DFT results

Task: estimate the transition-state theory on HSE06-D3(BJ)//r2SCAN+rVV10 result for HfCl4 adsorbed on a full inhibitor layer of pyrrole (bound by pyrrole + OH* → C4H4N* + H2O; 3.3 per nm²), less one molecule per cell, on a-HfO2 with an OH site density of 6.7 sites/nm² (lateral cell area: 1.19 nm²) (remark: not checked against measurements; one patch of a glass that a learned potential made; with estimated vibrations).
Answer: Arrhenius E_des for intact molecular desorption at 250 °C 2.47 eV, log10 k_des (k_des in s⁻¹) for desorption of the intact molecule at 150 °C -12.0, log10 k_des (k_des in s⁻¹) for desorption of the intact molecule at 250 °C -6.4 and log10 k_des (k_des in s⁻¹) for desorption of the intact molecule at 350 °C -2.6